Calculated properties

We ran r²SCAN on SrMg11Ni (C2/m) and found that its Ni quadrupolar coupling magnitude is 3.77 MHz and its highest zero-field quadrupole resonance frequency of the Ni nuclei is 1.91 MHz.